Simulation summary

compound & theory & remark & ΔH_r at 298 K [eV] \\
\hline
net deposition reaction WCl6 (g) + 5 SiH2I2 (g) -> WSi2 (s) + 3 SiCl2 (g) + 10 HI (g) & ωB97M-V with measured sublimation enthalpies and rev-vdW-DF2's formation energy of the solid & this method missed its lab check & 4.13 \\